[r2SCAN meta-GGA] Fe2Pt8V (C2/m): number of electrons in occupied 3d states per V atom = 3.7, centre of gravity of the occupied V 3d states with respect to the Fermi energy = -2.23 eV, number of electrons in occupied 3d states per Fe atom = 6.4, centre of gravity of the occupied Fe 3d states with respect to the Fermi energy = -3.84 eV, number of electrons in occupied 5d states per Pt atom = 9.0, centre of gravity of the occupied Pt 5d states with respect to the Fermi energy = -3.69 eV
[r2SCAN meta-GGA] Ir2Mo (Pnma): number of electrons in occupied 4d states per Mo atom = 5.2, centre of gravity of the occupied Mo 4d states with respect to the Fermi energy = -3.35 eV, number of electrons in occupied 5d states per Ir atom = 7.8, centre of gravity of the occupied Ir 5d states with respect to the Fermi energy = -3.86 eV
[r2SCAN meta-GGA] AsCrMn (P4/nmm): number of electrons in occupied 4p states per As atom = 4.2, centre of gravity of the occupied As 4p states with respect to the Fermi energy = -4.40 eV
[r2SCAN meta-GGA] B2FLaO4 (Pbca): number of electrons in occupied 2p states per O atom = 4.8, VBM-referenced center of mass of the occupied O 2p partial DOS = -2.61 eV, number of electrons in occupied 2p states per F atom = 5.5, VBM-referenced center of mass of the occupied F 2p partial DOS = -2.39 eV
[r2SCAN meta-GGA] CeRh6Si4 (P-6m2): number of electrons in occupied 5d states per Ce atom = 2.4, centre of gravity of the occupied Ce 5d states with respect to the Fermi energy = -3.18 eV, number of electrons in occupied 4f states per Ce atom = 1.1, centre of gravity of the occupied Ce 4f states with respect to the Fermi energy = -1.01 eV, number of electrons in occupied 4d states per Rh atom = 8.4, centre of gravity of the occupied Rh 4d states with respect to the Fermi energy = -3.14 eV
[r2SCAN meta-GGA] NiRuScY (F-43m): number of electrons in occupied 4d states per Y atom = 2.3, centre of gravity of the occupied Y 4d states with respect to the Fermi energy = -2.30 eV, number of electrons in occupied 3d states per Sc atom = 1.8, centre of gravity of the occupied Sc 3d states with respect to the Fermi energy = -1.95 eV, number of electrons in occupied 3d states per Ni atom = 8.8, centre of gravity of the occupied Ni 3d states with respect to the Fermi energy = -2.02 eV
[r2SCAN meta-GGA] AlLaPt2Sc (I-4m2): number of electrons in occupied 5d states per La atom = 2.0, centre of gravity of the occupied La 5d states with respect to the Fermi energy = -2.64 eV, number of electrons in occupied 4f states per La atom = 0.2, centre of gravity of the occupied La 4f states with respect to the Fermi energy = -2.18 eV, number of electrons in occupied 3d states per Sc atom = 1.8, centre of gravity of the occupied Sc 3d states with respect to the Fermi energy = -2.69 eV
[r2SCAN+rVV10] C14H8CuF4N4O4 (P-1): number of electrons in occupied 2p states per N atom = 3.7, VBM-referenced center of mass of the occupied N 2p partial DOS = -5.74 eV, number of electrons in occupied 1s states per H atom = 0.6, VBM-referenced center of mass of the occupied H 1s partial DOS = -7.39 eV, number of electrons in occupied 2p states per F atom = 5.2, VBM-referenced center of mass of the occupied F 2p partial DOS = -6.63 eV